orthorhombic In₃BP₂As₂ in Pmm2, no. 25 | LAK | hole mass (harmonic mean over directions): 0.118 m_e
cubic titania in Fd3̄m, no. 227 | GLLB-SC (remark: doubtful) | hole mass (harmonic mean over directions): 1.659 m_e [lab value: TiO2 (anatase, I41/amd): hole mass 0.8 m_e (298 K)]
B2PN, sheet, -1.6% uniaxial strain along a shortest lattice vector | GFN1-xTB (tight binding) | hole mass (harmonic mean over directions): 0.338 m_e | energy relative to the unstrained cell: 4.900 meV/atom | uniaxial stress, positive in tension: -2.729 N/m
tetragonal ordered KTa₀.₅Nb₀.₅O₃ in P4mm, no. 99, +0.75% [100] uniaxial strain | DFT-PBE (remark: doubtful) | hole mass (harmonic mean over directions): 1.553 m_e
Sb₂SeTe₂, sheet, -1.5% uniaxial strain along the shortest lattice vector | WC | hole mass (harmonic mean over directions): 0.322 m_e
tetragonal ordered BaZr₀.₅Ti₀.₅O₃ in I4mm, no. 107, constrained to the Pb₂ZrTiO₆ lattice | DFT-PBEsol (remark: doubtful) | hole mass (harmonic mean over directions): 1.208 m_e
InAl2F9 in P4/mmm | DFT (LDA) | hole mass (harmonic mean over directions): 2.776 m_e
monoclinic Ti₂ZrPb₃O₉ in Pm, no. 6, (001)-plane biaxial strain: +2.25%, cell clamped out of plane | revPBE (remark: doubtful) | hole mass (harmonic mean over directions): 0.607 m_e
monoclinic ordered Ga₀.₁₂₅Al₀.₈₇₅P in Pm, no. 6, +1% [010] uniaxial strain | LAK | hole mass (harmonic mean over directions): 0.482 m_e
InAl2GaPAs3 in Pm | DFT-PBEsol (remark: doubtful) | hole mass (harmonic mean over directions): 0.171 m_e
tetragonal BScN₂ in P4̄m2, no. 115 | DFT (LDA) | hole mass (harmonic mean over directions): 1.286 m_e
NaLiCu2Te2 in P-3m1 | DFT (LDA) | hole mass (harmonic mean over directions): 0.221 m_e
WMoO6 in Pmm2, +1.5% uniaxial strain along [001] | PBE+rVV10L+U (remark: doubtful) | hole mass (harmonic mean over directions): 1.642 m_e
orthorhombic ZnSnTe₂ in Pmn2₁, no. 31 | DFT-PBE | hole mass (harmonic mean over directions): 0.365 m_e
rhombohedral InScCdO₄ in R3m, no. 160, -1.5% [0001] uniaxial strain | RPBE (remark: doubtful) | hole mass (harmonic mean over directions): 2.533 m_e
tetragonal ordered Hf₀.₂₅Zr₀.₇₅O₂ in P4̄m2, no. 115, (001)-plane biaxial strain: +1.6%, cell clamped out of plane | DFT-PBE (remark: doubtful) | hole mass (harmonic mean over directions): 1.464 m_e
W₃S₄Se₂, sheet | DFT-PBEsol | hole mass (harmonic mean over directions): 0.437 m_e
CsH2PO4 in P21/m, -0.75% biaxial strain in the (001) plane | revPBE+D3(BJ) (remark: doubtful) | hole mass (harmonic mean over directions): 5.958 m_e
monoclinic sodium zinc orthosilicate in Pc, no. 7, (001) in-plane biaxial strain of -1.2% | revPBE (remark: doubtful) | hole mass (harmonic mean over directions): 2.961 m_e
cubic AgRb₂SbCl₆ in Fm3̄m, no. 225, (111) in-plane biaxial strain of -2.4% | DFT-PBEsol | hole mass (harmonic mean over directions): 0.339 m_e | energy relative to the unstrained cell: 3.899 meV/atom | mean in-plane stress, positive in tension: -0.818 GPa
trigonal ordered W₀.₅Mo₀.₅SeTe in P3m1, no. 156, (0001) in-plane biaxial strain of -2% | MS2 | hole mass (harmonic mean over directions): 1.647 m_e
monoclinic ordered In₀.₅Ga₀.₅Se₀.₇₅Te₀.₂₅ in Cm, no. 8 | PBE+D3(BJ) | hole mass (harmonic mean over directions): 0.126 m_e | shear modulus (Hill average): 16.07 GPa | Young's modulus (Hill average): 40.48 GPa
TeMoO6 in P4mm | PW91 (remark: doubtful: the gap is so narrow that the bands may be inverted) | hole mass (harmonic mean over directions): 1.542 m_e
GeSiO4 in Cmmm | WC | hole mass (harmonic mean over directions): 1.263 m_e